Calculated properties

At the r2SCAN-D4//PBE0-D3(BJ) level, the gas-phase reaction Hf(MeCp)2Me(OMe) + NH3 → Hf(MeCp)2(NH2)(OMe) + CH4 (remark: not checked against measurements; the barrier from the reactants' complex may be much higher) shows a Δ‡H (one step, 298 K, from separated reactants) of 88.0 kJ mol⁻¹.
According to PBE0-D3(BJ)//ωB97X-D3(BJ), the gas-phase reaction Ru(C2H5)Cp(CO)2 + cyclo[OSiH2OSiH2OSiH2OSiH2] → Ru(OSiH2OSiH2OSiH2OSiH2CH2CH3)Cp(CO)2 (second reactant: a molecular model of a siloxane ring of four Si; surface modeled: silica) (remark: not checked against measurements; part of the path wasn't followed, so the barrier may be higher) has a H(TS) − H(separated reactants) at 298 K on the singlet (S = 0) surface of 237.5 kJ mol⁻¹.
According to ωB97M-V//PBE0-D3(BJ), the gas-phase reaction BH2(NiPr2) → BH + HNiPr2 (remark: not checked against measurements; the saddle lies below the separated products; the program warned about an electronic state) has a single-step barrier height in enthalpy at 298 K of 434.8 kJ mol⁻¹, a one-step activation free energy at 298 K and 1 bar of 434 kJ mol⁻¹, a one-step activation free energy at 500 K and 1 bar of 433 kJ mol⁻¹ and a one-step activation free energy at 700 K and 1 bar of 433 kJ mol⁻¹.
According to ωB97M-V//PBE0-D3(BJ), the gas-phase reaction Nb(NEt2)5 + H2O → Nb(NEt2)4(OH) + HNEt2 (remark: not checked against measurements; the barrier from the reactants' complex may be much higher) has a Δ‡H (one step, 298 K, from separated reactants) of 6.6 kJ mol⁻¹, a ΔG‡ (298 K, 1 bar), one step, relative to separated reactants of 57 kJ mol⁻¹, a ΔG‡ (500 K, 1 bar), one step, relative to separated reactants of 90 kJ mol⁻¹ and a ΔG‡ (700 K, 1 bar), one step, relative to separated reactants of 122 kJ mol⁻¹.